compound, symmetry, system, method, remark, result
ferroelectric orthorhombic HfO2, -, "aluminum incorporated on the hafnium sublattice complexed with silicon incorporated on the hafnium sublattice, in its lowest form at each charge", HSE06, not checked against measurements, "ΔE_form at ε_vol = -1.5% (hydrostatic), q = -1, E_F at VBM 14 meV; ΔE_form at ε_vol = +1.5% (hydrostatic), q = -1, E_F at VBM -40 meV; E_form(ε_biax = -2%) − E_form(ε_biax = 0), (001) plane, q = -1, E_F = E_V 28 meV; E_form(ε_biax = +2%) − E_form(ε_biax = 0), (001) plane, q = -1, E_F = E_V -343 meV; strain-induced shift in formation energy for charge state q = -1 with E_F at the valence band maximum, uniaxial stress along [100], ε = -1% 78 meV; strain-induced shift in formation energy for charge state q = -1 with E_F at the valence band maximum, uniaxial stress along [100], ε = +1% -107 meV"
4H-SiC, -, "boron incorporated on the carbon sublattice complexed with silicon on the carbon site, in its lowest form at each charge", HSE06, not checked against measurements, "change in defect formation energy at -1.5% volumetric strain under hydrostatic deformation, charge state 0 419 meV; change in defect formation energy at +1.5% volumetric strain under hydrostatic deformation, charge state 0 -411 meV; E_form(ε_biax = -2%) − E_form(ε_biax = 0), (001) plane, q = 0 860 meV; E_form(ε_biax = +2%) − E_form(ε_biax = 0), (001) plane, q = 0 -858 meV; formation energy at -1% strain under [100] uniaxial stress relative to the unstrained crystal, charge state 0, energetically most favourable orientation 70 meV; formation energy at +1% strain under [100] uniaxial stress relative to the unstrained crystal, charge state 0, energetically most favourable orientation -222 meV"
cubic Y2O3, Ia-3, "Zr on Y's site next to interstitial O, in its lowest form at each charge", HSE06, not checked against measurements, "ΔE_form at ε_vol = -1.5% (hydrostatic), q = -1, E_F at VBM 13 meV; ΔE_form at ε_vol = +1.5% (hydrostatic), q = -1, E_F at VBM -15 meV; strain-induced change in formation energy of the defect in charge state -1 with the Fermi level at the valence band maximum, most favourable orientation, (001) biaxial strain of -2% 10 meV; strain-induced change in formation energy of the defect in charge state -1 with the Fermi level at the valence band maximum, most favourable orientation, (001) biaxial strain of +2% -59 meV; strain-induced shift in formation energy for the lowest-energy defect orientation, uniaxial stress along [110], -1% strain, q = -1, E_F = E_VBM -28 meV; strain-induced shift in formation energy for the lowest-energy defect orientation, uniaxial stress along [110], +1% strain, q = -1, E_F = E_VBM -37 meV"
wurtzite GaN, P63mc, "Mn on Ga's site next to Zn on Ga's site, in its lowest form at each charge", HSE06, not checked against measurements, "ΔE_form at ε_vol = -1.5% (hydrostatic), q = -1, E_F at VBM 62 meV; ΔE_form at ε_vol = +1.5% (hydrostatic), q = -1, E_F at VBM -64 meV; E_form(ε_biax = -2%) − E_form(ε_biax = 0), (001) plane, q = -1, E_F = E_V 72 meV; E_form(ε_biax = +2%) − E_form(ε_biax = 0), (001) plane, q = -1, E_F = E_V -322 meV; strain-induced shift in formation energy for the lowest-energy defect orientation, uniaxial stress along [100], -1% strain, q = -1, E_F = E_VBM -28 meV; strain-induced shift in formation energy for the lowest-energy defect orientation, uniaxial stress along [100], +1% strain, q = -1, E_F = E_VBM -78 meV"